First-principles data

compound; symmetry; method; remark; formation energy per atom [eV/atom]
MoAlSb; I4mm; HSE06; doubtful: it includes the strain energy of another functional's geometry; -0.22